Calculated properties

At the r²SCAN level, Ba4Co4SiGe3 [I4mm] (-1% biaxial strain in the (001) plane) shows an atomic volume of 26.6 Å³ per atom.
According to MACE-MPA-0 (machine-learned potential), Ca1 Cd3 O4 [Cmmm] has a formation enthalpy of -1.65 eV per atom.
At the HSE level, Ge1 Ni2 Pd2 Si1 [P4mm] (remark: doubtful: it includes the strain energy of another functional's geometry) shows a formation enthalpy of -0.67 eV per atom.
At the HSE level, Cr3Te2Se2 [C2/m] shows an atomic volume of 23.2 Å³ per atom.
According to GGA-PBEsol, Sc3Cu2Ag3 [P-62m] has a lowest optical phonon frequency at Γ (imaginary shown as negative) of 84.16 cm⁻¹.
According to r²SCAN, Mn1 Sc1 Si1 [P4/nmm] has a lowest optical phonon frequency at Γ (imaginary shown as negative) of 173.6 cm⁻¹.
At the HSE06+D3(BJ) level, In1 S1 Sb1 Se2 [P3m1] (-1% uniaxial strain along [11-20]) shows an electron effective mass of 0.17 m_e.
At the PET-OMat-S (machine-learned potential) level, Sn3Cd4SeTe6 [C2/m] (remark: without LO-TO splitting) shows a highest optical phonon frequency at Γ of 113 cm⁻¹.